Calculated properties

DFT-LDA predicts that Sn3VS8 in P2/m (+1.5% uniaxial strain along [100]) has a net magnetic moment μ of 0.06 μ_B/atom.
DFT-LDA predicts that GeSi5 in P3m1 (-1% uniaxial strain along [0001]) has an electron effective mass m* of 0.27 mₑ.
PET-MAD-S 1.6 (machine-learned potential) predicts that NbP (niobium monophosphide) in P6_3/mmc has a Debye temperature from elastic constants of 547.0 K.
MACE-MPA-0 (machine-learned potential) gives Pd2CoSi6 in Immm an atomic volume of 15.1 Å³ per atom.